compound & space group & system & theory & remark & principal ¹³C hyperfine value (smallest in size) [MHz] & principal ¹³C hyperfine value (middle in size) [MHz] & principal ¹³C hyperfine value (largest in size) [MHz] & core-polarization part of the isotropic ¹³C hyperfine coupling [MHz] \\
\hline
4H-silicon carbide & P6_3mc & C–Si defect pair (C_i–Si_C), 4H polytype, charge +1, spin 1/2, on the quasi-cubic site of C, about Cs symmetry, nucleus: C with 4 Si at 1.82 to 1.87 Å, 2.7 Å from the atom with the most spin, mean of 2 alike & DFT-HSE06 & this charge is never the stable one & 11.3 & 11.4 & 17.2 & -1.27 \\